Calculated properties

Si₉C₇ (R3m, no. 160), pressure: 2 GPa | r2SCAN+rVV10 (remark: doubtful) | density of states within about 0.4 eV of the Fermi energy 0.211 states/eV per atom